Compound & Case & Functional & Remark & Reaction enthalpy at 298 K [eV] \\
\hline
the reaction IrCl(CO)3(g) + 1/2 Zn(C2H5)2(g) → Ir(s) + 1/2 ZnCl2(g) + 1/2 C2H4(g) + 1/2 C2H6(g) + 3 CO(g) & - & CCSD(T) with measured sublimation enthalpies & - & 0.54 \\
reaction 6 Al(CH3CH(CH2)CH3)3(g) + Ti(N(CH3)2)2Cl2(g) → TiAl2(s) + 2 Al(CH3CH(CH2)CH3)2(N(CH3)2)(g) + 2 Al(CH3CH(CH2)CH3)2Cl(g) + 5 CH3CH(CH3)CH3(g) + 5 CH3C(CH2)CH3(g) & - & ωB97M-V with measured sublimation enthalpies and rev-vdW-DF2's formation energy of the solid & this method missed its lab check & -1.22 \\
reaction 3 Ir(CH2CHCH2)3(g) + SiH2Cl2(g) → Ir3Si(s) + 9/2 CH3CHCH2(g) + 9/2 CH2CCH2(g) + 2 HCl(g) & - & CCSD(T) with measured sublimation enthalpies and rev-vdW-DF2's formation energy of the solid & - & 2.50 \\
the reaction Ru(cymene)(tmm)(g) + 28/3 HCHO(g) → Ru(s) + 7 C2H2(g) + 28/3 CO(g) + 37/3 H2(g) & cymene: p-cymene, tmm: trimethylenemethane & ωB97M(2) with measured sublimation enthalpies & the same calculation in ωB97M-V missed its lab check & 15.86 \\
the reaction 1/2 [RhCl(CO)2]2(g) → Rh(s) + 2 CO(g) + Cl(g) & - & ωB97M-V with measured sublimation enthalpies & this method missed its lab check & 2.80 \\
reaction MoO2(acac)2(g) + 7/4 CO(g) → Mo(s) + 7/4 CH3CHCHC(CH3)O(g) + 3 CO2(g) & acac: acetylacetonate & ωB97M(2) with measured sublimation enthalpies & the same calculation in ωB97M-V missed its lab check & 0.09 \\
the reaction Ni(tmeda)Cl2(g) + Si3H8(g) → NiSi2(s) + tmeda(g) + SiCl2(g) + 4 H2(g) & tmeda: tetramethylethylenediamine & ωB97M-V with measured sublimation enthalpies and rev-vdW-DF2's formation energy of the solid & this method missed its lab check & -0.66 \\
reaction 3 Rh(CH2CHCH2)3(g) + 8 SiH3Cl(g) → Rh3Si4(s) + 9 CH3CHCH2(g) + 4 SiCl2(g) + 15/2 H2(g) & - & ωB97M-V with measured sublimation enthalpies and rev-vdW-DF2's formation energy of the solid & this method missed its lab check & -7.60 \\
reaction Co(EtCp)2(g) + 2/3 Si3H8(g) → CoSi2(s) + 2 cyclo[C(CHCH3)CHCHCHCH](g) + 11/3 H2(g) & - & ωB97M(2) with measured sublimation enthalpies and rev-vdW-DF2's formation energy of the solid & the same calculation in ωB97M-V missed its lab check & 1.34 \\
reaction Rh(C2H4)2Cp(g) + Al(N(CH3)2)3(g) → RhAl(s) + CpH(g) + 2 CH3NCH2(g) + 2 C2H4(g) + HCN(g) + H2(g) + CH4(g) & - & ωB97M(2) with measured sublimation enthalpies and rev-vdW-DF2's formation energy of the solid & the same calculation in ωB97M-V missed its lab check & 2.30 \\
reaction Ti(C6H6)2(g) + 3 Al(CH3)3(g) → Al3Ti(s) + 7/2 C6H6(g) + 9 H2(g) & - & ωB97M(2) with measured sublimation enthalpies and rev-vdW-DF2's formation energy of the solid & the same calculation in ωB97M-V missed its lab check & 1.89 \\
the reaction TiCl4(g) + 1/2 [AlCl3]2(g) + 7/2 H2(g) → TiAl(s) + 7 HCl(g) & - & CCSD(T) with measured sublimation enthalpies and rev-vdW-DF2's formation energy of the solid & - & 7.18 \\